Zr6Hg6C5 (P-6m2)
functional: r2SCAN
net spin moment: 0.0 μB/atom

I4O3Pr4 (Pmm2, #25)
functional: rev-vdW-DF2
heat of formation: -2.5 eV per atom

PrNdF6 (C2)
functional: r2SCAN
crystallographic density D_x: 6.37 g/cm3
E_hull (compound itself excluded from the hull): 1 meV/atom

Be8Hf9N18 (Cm, #8)
functional: r2SCAN
volume: 11 Å^3/atom